DFT results

1. beta-Sn [I41/amd]: GGA-PBE formation energy per atom 0.04 eV per atom; vs experimental value: Sn (grey tin, Fd-3m): formation enthalpy = -2.09 kJ/mol (298 K, relative to white tin)